Task: estimate the r²SCAN result for a W atom (bonded to 12 W at 2.61 to 3.30 Å; 3.4 Å from the defect's centre; 1.5 Å into the electrode from the electrode's outer plane that the polarization points towards) at Al on W's site (0.6 Å outside the electrode's outer plane that the polarization points towards) in a stack of orthorhombic Hf<sub>0.5</sub>Zr<sub>0.5</sub>O<sub>2</sub> capacitor with W(001) electrodes and 6.0 excess oxygen atoms per nm² (remark: one small model of the interface; the stack has a lower, rebuilt form).
Answer: net atomic charge of W from Bader analysis of the ground state -0.01 e

Task: estimate the r²SCAN result for W migration by the interstitial mechanism in ZrSi2 (Cmcm) (axes c < a < b).
Answer: Bader charge on W at the saddle point -0.26 e, magnetic moment of W at the transition state 0 μB, relaxation volume ΔV<sub>rel</sub> at the transition state 20.0 Å3, shortest W–Si separation in the transition-state geometry 2.40 Å and shortest W–Zr separation in the transition-state geometry 2.75 Å

Task: estimate the r²SCAN result for interstitial W in N3 Ta4 (I4/mmm, no. 139) (vacancy-ordered rock-salt structure).
Answer: q<sub>Bader</sub>(W) -0.20 e, W site moment, m(W) 0 μB, trace of the relaxation volume tensor 20.2 Å3, nearest W–N separation 2.28 Å and nearest W–Ta separation 2.38 Å

Q: What does r2SCAN on r2SCAN+rVV10 geometries give for a surface W atom (bonded to H and 10 W; level with the adsorbate-free surface's top heavy atom; one of 7 alike) beside the adsorbed product of the step SiH2* → SiH* + H* (earlier: SiH4 dissociates at its bond to H, then the fragment gives H to the face) on bare W(110) (coverage 0.88 per nm²) (remark: the product may have lower forms)?
A: The Bader atomic charge q(W) in the electronic ground state is 0.10 e, the final-state Bader charge of W, including the core-hole charge is -0.48 e and the spread of initial-state W 4f7/2 binding-energy shifts over like sites (maximum minus minimum) is 0.12 eV.

Q: What does r2SCAN on r2SCAN+rVV10 geometries give for a W atom (bonded to 6 Cl, and to O of the surface) of intact adsorbed WCl6 on amorphous HfO2 with 6.7 OH per nm² (coverage 0.84 per nm²) (remark: one small patch, and a learned potential made the glass; at best metastable, as a reacted form is lower; a bond of the surface opens; less sure, as electrons probably drifted into a level that the hole pulls down)?
A: The final-state Bader charge of W, including the core-hole charge is 2.22 e and the ΔN<sub>Bader</sub> of the adsorbate (core-hole state minus ground state, overestimates charge transfer) is 0.37.